{"formula": "cluster of 6 Al atoms on the clean rutile TiO2(110) surface", "case": "minimum-energy configuration found, non-reacted with the surface", "xc": "rev-vdW-DF2", "remark": "the same calculation in r2SCAN+rVV10 missed its lab check; a much lower form counts as reacted only by a slightly stretched bond; includes a change of depth between the clusters; rests on an intact structure that is metastable against reacting with the surface; depends on the slab's thickness", "splitting energy into 4-atom + 2-atom adsorbed clusters [eV]": -4.53, "splitting energy into 3-atom + 3-atom adsorbed clusters [eV]": -4.39}